DFT results

Q: What does r2SCAN give for LaMnOSe2 (C2/m)?
A: The mean on site force constant (La) is 129 N/m, the mean on site force constant (Mn) is 138 N/m, the mean on site force constant (O) is 119 N/m and the mean on site force constant (Se) is 82 N/m.

Q: What does r²SCAN+rVV10 give for NiTe (R-3m)?
A: The mean on site force constant (Ni) is 139 N/m and the mean on site force constant (Te) is 138 N/m.

Task: estimate the r²SCAN+U result for MnNb4O12 (P1).
Answer: mean on site force constant (Mn) 457 N/m, mean on site force constant (Nb) 483 N/m and mean on site force constant (O) 229 N/m

Task: estimate the r2SCAN result for silver pyrotungstate (Ag2W2O7) (P-1).
Answer: mean on site force constant (Ag) 71 N/m, mean on site force constant (W) 781 N/m and mean on site force constant (O) 261 N/m

Task: estimate the r2SCAN result for Bi2O2Te (I4/mmm).
Answer: mean on site force constant (Bi) 111 N/m, mean on site force constant (O) 107 N/m and mean on site force constant (Te) 52 N/m

Q: What does r2SCAN give for YBS3 (P21/c)?
A: The mean on site force constant (Y) is 109 N/m, the mean on site force constant (B) is 295 N/m and the mean on site force constant (S) is 171 N/m.

Q: What does r²SCAN+rVV10 give for tetragonal bismuth(III) oxybromide (P4/nmm)?
A: The mean on site force constant (Bi) is 150 N/m, the mean on site force constant (O) is 139 N/m and the mean on site force constant (Br) is 52 N/m.

Task: estimate the r2SCAN result for SrAgP (P63/mmc).
Answer: mean on site force constant (Sr) 66 N/m, mean on site force constant (Ag) 75 N/m and mean on site force constant (P) 98 N/m

Task: estimate the r²SCAN+U result for Na3Mn2SbO6 (C2/m).
Answer: mean on site force constant (Na) 67 N/m, mean on site force constant (Mn) 139 N/m, mean on site force constant (Sb) 559 N/m and mean on site force constant (O) 172 N/m

Task: estimate the r²SCAN+rVV10 result for LaCuTe2 (P2/m).
Answer: mean on site force constant (La) 104 N/m, mean on site force constant (Cu) 50 N/m and mean on site force constant (Te) 93 N/m

Task: estimate the r2SCAN result for TaRu3 (I4/mmm).
Answer: mean on site force constant (Ta) 160 N/m and mean on site force constant (Ru) 167 N/m

Q: What does r2SCAN give for BaMg3GeN4 (Cm)?
A: The mean on site force constant (Ba) is 104 N/m, the mean on site force constant (Mg) is 181 N/m, the mean on site force constant (Ge) is 344 N/m and the mean on site force constant (N) is 206 N/m.

Task: estimate the r2SCAN result for Ca4SbPO (I4mm).
Answer: mean on site force constant (Ca) 90 N/m, mean on site force constant (Sb) 84 N/m, mean on site force constant (P) 75 N/m and mean on site force constant (O) 132 N/m

Task: estimate the r2SCAN result for La5Sn3 (P63/mcm).
Answer: mean on site force constant (La) 58 N/m and mean on site force constant (Sn) 69 N/m

Task: estimate the r²SCAN+U result for cerium scandate (CeScO3) (Pnma).
Answer: mean on site force constant (Ce) 182 N/m, mean on site force constant (Sc) 260 N/m and mean on site force constant (O) 152 N/m

Q: What does r²SCAN+U give for YFeF5 (C2/c)?
A: The mean on site force constant (Y) is 271 N/m, the mean on site force constant (Fe) is 203 N/m and the mean on site force constant (F) is 105 N/m.

Task: estimate the r²SCAN+U result for HfTaMoO6 (P-31c).
Answer: mean on site force constant (Hf) 369 N/m, mean on site force constant (Ta) 488 N/m, mean on site force constant (Mo) 283 N/m and mean on site force constant (O) 222 N/m

Q: What does r2SCAN give for Mg3(BO3)2 (Pnnm)?
A: The mean on site force constant (Mg) is 172 N/m, the mean on site force constant (B) is 615 N/m and the mean on site force constant (O) is 335 N/m.

Task: estimate the r2SCAN result for LaAl(BO3)2 (R-3).
Answer: mean on site force constant (La) 155 N/m, mean on site force constant (Al) 299 N/m, mean on site force constant (B) 639 N/m and mean on site force constant (O) 344 N/m

Q: What does r2SCAN give for Mg2In (P-62m)?
A: The mean on site force constant (Mg) is 48 N/m and the mean on site force constant (In) is 65 N/m.

Task: estimate the r2SCAN result for zinc metavanadate (ZnV2O6) (P-1).
Answer: mean on site force constant (Zn) 140 N/m, mean on site force constant (V) 639 N/m and mean on site force constant (O) 251 N/m

Q: What does r²SCAN+U give for Co3O2F4 (P21/c)?
A: The mean on site force constant (Co) is 265 N/m, the mean on site force constant (O) is 235 N/m and the mean on site force constant (F) is 112 N/m.

Q: What does r2SCAN give for B2 ScAg (Pm-3m)?
A: The mean on site force constant (Sc) is 82 N/m and the mean on site force constant (Ag) is 44 N/m.

Q: What does r²SCAN+rVV10 give for Bi4GeTe6S (P-3m1)?
A: The mean on site force constant (Bi) is 77 N/m, the mean on site force constant (Ge) is 39 N/m, the mean on site force constant (Te) is 73 N/m and the mean on site force constant (S) is 48 N/m.

Q: What does r2SCAN give for orthorhombic calcium metatantalate?
A: The mean on site force constant (Ca) is 109 N/m, the mean on site force constant (Ta) is 511 N/m and the mean on site force constant (O) is 232 N/m.

Q: What does r2SCAN give for InAlO3 (P63/mmc)?
A: The mean on site force constant (In) is 293 N/m, the mean on site force constant (Al) is 313 N/m and the mean on site force constant (O) is 234 N/m.

Q: What does r2SCAN give for lithium scandium tetrafluoride (LiScF4) (I41/a)?
A: The mean on site force constant (Li) is 78 N/m, the mean on site force constant (Sc) is 266 N/m and the mean on site force constant (F) is 124 N/m.

Task: estimate the r2SCAN result for V6Si5 (Ibam).
Answer: mean on site force constant (V) 218 N/m and mean on site force constant (Si) 209 N/m

Task: estimate the r2SCAN result for Y2Ti2O7 (C2/m).
Answer: mean on site force constant (Y) 241 N/m, mean on site force constant (Ti) 511 N/m and mean on site force constant (O) 209 N/m

Task: estimate the r2SCAN result for ordered Ba0.5Sr0.5CuO2 (Amm2).
Answer: mean on site force constant (Ba) 130 N/m, mean on site force constant (Sr) 91 N/m, mean on site force constant (Cu) 242 N/m and mean on site force constant (O) 139 N/m

Task: estimate the r2SCAN result for gadolinium metaborate (GdB3O6) (C2/c).
Answer: mean on site force constant (Gd) 201 N/m, mean on site force constant (B) 594 N/m and mean on site force constant (O) 396 N/m

Task: estimate the r²SCAN+rVV10 result for silicon ditelluride (SiTe2) (Ibam).
Answer: mean on site force constant (Si) 187 N/m and mean on site force constant (Te) 109 N/m